DFT results

crystal & symmetry & system & method & result \\
\hline
CoPtGeSi & P4mm, #99 & - & PET-OMat-S (machine-learned potential) & V/N 13.9 A^3/atom \\
CaH₂ & Fm3̄m, #225 & - & PBE+D3(BJ) & Voigt–Reuss–Hill shear modulus 33.74 GPa; polycrystalline Young's modulus (Hill) 81.62 GPa; stiffness matrix element C11 97.70 GPa; stiffness matrix element C12 21.38 GPa; stiffness matrix element C44 31.08 GPa; Poisson's ratio (Voigt–Reuss–Hill average) 0.209 \\
NaAgTe & P4/nmm, #129 & - & SevenNet-0 (machine-learned potential) & bulk modulus 24 GPa \\
SnMoNi6 & Pmm2 & 1 + 1 superlattice & r²SCAN & V/N 12.0 A^3/atom \\